{"compound": "BiCu3Te4", "space_group": "P-43m", "method": "r²SCAN", "net magnetic moment [μB/atom]": 0.00}